Cl dopant at the O site of amorphous In-Zn-O with cation ratio In:Zn = 1:5, O site originally coordinated by three Zn at 1.96, 1.98 and 2.00 Å and one In at 2.23 Å by r2SCAN (remark: a learned potential made the glass; not checked against measurements; one site in one model; in a larger cell the conduction band may take its electrons; includes a lasting rearrangement of the glass) -> transition level below conduction band (+1/-1) -1.73 eV
an O vacancy in amorphous In-Ga oxide (In:Ga = 2:1), mean over 4 sites with 1 In + 2 Ga around the O site by HSE06 (remark: a learned potential made the glass; not checked against measurements; the RPA puts such levels lower in energy; leaves out sites that trap nothing; some of its traps are shallow in r2SCAN, and may ionise in a larger cell) -> transition level below conduction band (+2/0) -0.76 eV, transition level below conduction band (+2/0, with both charges kept at one site) -0.55 eV
Cl_O defect in amorphous InGaZnO$_{4}$ with a low mass density of 5.53 g cm⁻³, host O site with Ga/Zn/In/In neighbours originally at 1.86/1.94/2.32/2.40 Å by HISS (remark: a learned potential made the glass; not checked against measurements; one site in one model; the ion has left its site, so it's more like an interstitial near a neutral vacancy; includes a lasting rearrangement of the glass; a lower form of another sort isn't counted) -> transition level below conduction band (+1/-1) 0.02 eV
N on O's site in amorphous In-Ga-Zn oxide (In:Ga:Zn = 10:1:1), at an O site originally bonded to Ga at 1.83 Å, Zn at 1.94 Å, In at 2.13 Å by HSE06 (remark: a learned potential made the glass; not checked against measurements, and a related check on crystals missed; a single hole may be bound too weakly; one site in one model; may include the glass's own relaxation) -> transition level below conduction band (+1/0) 0.44 eV, transition level below conduction band (0/-1) -0.13 eV, transition level above valence band (+1/0) 1.68 eV, transition level above valence band (0/-1) 2.25 eV